First-principles data

Q: What does r²SCAN+D3(BJ)-ATM give for CuRhF6 (space group P-31c)?
A: The max. atomic spin moment ms is 0.999 μ_B.

Q: What does PBEsol give for RbCaVCl6 (space group P312)?
A: The max. atomic spin moment ms is 1.840 μ_B.